formula & symmetry & case & theory & result \\
\hline
Ge$_3$P$_4$ & P-43m & at 300 K & r2SCAN & phonon thermal conductivity 25 W/m-K; isotopically pure lattice thermal conductivity 30 W/m-K; κ$_{lat}$ (grain size 100 nm) 12 W/m-K; lattice heat diffusivity 14 mm²/s; C$_V$/V 1.79 MJ/(m³ K); heat-capacity-weighted anharmonic phonon linewidth as a percentage of frequency 0.28 \\
Mn(BH4)2 & P-4n2 & - & r2SCAN and HSE06 & high-frequency dielectric constant 2.97; ionic permittivity 1.97; refractive index (RI) 1.72; optical anisotropy Δn 0.029; sub-gap reflectivity R 0.071; α$_e$ 8.63 Å³ per formula unit \\
MgBeSn2As4 & I-4 & - & HSE06 + spin-orbit coupling & σ/τ (undoped, 600 K) 3.8e-05 ×10¹⁸ per Ω m s; σ/τ (undoped, 900 K) 0.0038 ×10¹⁸ per Ω m s \\
AgInSnSe4 & I-4 & at 600 K & r2SCAN+rVV10 & lattice contribution to the thermal conductivity parallel to a 0.91 W/m-K; b-axis lattice thermal conductivity 0.91 W/m-K; lattice thermal conductivity κ$_l$ in the c direction 0.91 W/m-K \\
C$_6$H$_4$N$_{10}$S$_2$Zn & C2/c & free carriers (electrons) & HSE06 + spin-orbit coupling & Seebeck coefficient α for a doping density of 1e+18/cm³ at 300 K -600 μV K⁻¹; Seebeck coefficient α for a doping density of 1e+19/cm³ at 300 K -402 μV K⁻¹; Seebeck coefficient α for a doping density of 1e+20/cm³ at 300 K -212 μV K⁻¹; Seebeck coefficient α for a doping density of 1e+21/cm³ at 300 K -68 μV K⁻¹ \\
KCu$_2$NbS$_4$ (potassium copper niobium sulfide) & Ama2 & - & r2SCAN & √⟨u²⟩ per Cartesian component for K at 298 K 0.234 Å; √⟨u²⟩ per Cartesian component for Cu at 298 K 0.144 Å; √⟨u²⟩ per Cartesian component for Nb at 298 K 0.116 Å; √⟨u²⟩ per Cartesian component for S at 298 K 0.147 Å \\
gibbsite Al(OH)$_3$ & P2$_1$/c & - & r2SCAN+rVV10 & vibrational free energy at 50 K 186 meV atom⁻¹; vibrational free energy at 100 K 186 meV atom⁻¹; vibrational free energy at 200 K 182 meV atom⁻¹; vibrational free energy at 298 K 175 meV atom⁻¹; vibrational free energy at 600 K 129 meV atom⁻¹; vibrational free energy at 1000 K 25 meV atom⁻¹ \\
KCuTe & P63/mmc & - & r2SCAN+rVV10 & d$_{NN}$(Cu–Te) 2.55 Å; d$_{NN}$(K–Cu) 3.55 Å \\